At the DFT-PBEsol level, ordered CdSn0.5Ge0.5O3 (R3, No. 146) (+1% equibiaxial strain in (0001)) shows a hole mass (harmonic mean over directions) of 2.161 m_e.
According to DFT (LDA), ordered Ga0.5Al0.125In0.375As (R3m, No. 160) has a volume of 24.0 Å³/atom.
According to DFT-PBE, ordered Cs0.5K0.5Cl0.5I0.5 (R3m, No. 160) (remark: doubtful) has a hole mass (harmonic mean over directions) of 1.692 m_e.
At the DFT-PBEsol level, Ta2NbWC4 (P-6m2) (-1% biaxial strain in the (0001) plane) shows a density of states within about 0.2 eV of the Fermi level of 0.631 states/eV per atom, an energy relative to the unstrained cell of 5.099 meV/atom and a mean in-plane stress, positive in tension of -7.300 GPa.
At the r2SCAN+D3(BJ) level, O8Sn7Zn (Pmm2, No. 25) (-0.5% equibiaxial strain in (001)) shows an electron effective mass of 0.42 m_e.
At the PW91 level, Si2TiV (Cmmm, No. 65) shows a density of states within about 0.2 eV of the Fermi level of 0.655 states/eV per atom.
At the DFT-PBEsol level, AgMgSb (F-43m, No. 216) (-1.2% equibiaxial strain in (001)) (remark: without LO-TO splitting) shows a highest zone-center phonon of 187 cm-1.
At the DFT-PBE level, F2LuNPSb (Pm, No. 6) shows a shortest distance from Lu to its first shell of neighbours of 2.016 Å and a longest distance from Lu to its first shell of neighbours of 2.233 Å.
At the DFT-PBEsol level, SrZrO3 (I4/mcm) (on the lattice of BaZrO3) shows a hole mass (harmonic mean over directions) of 2.062 m_e.
At the mBJ level, Mg2O6SiTi (R3, No. 146) shows a calculated band gap of 4.61 eV.
According to MEAM (force field), MnNi2Co (P3m1) has a bulk modulus of 182 GPa.
According to GFN1-xTB (tight binding), HfTi4N5 (R-3m) (+2% biaxial strain in the (0001) plane) has a volume of 9.6 Å³/atom.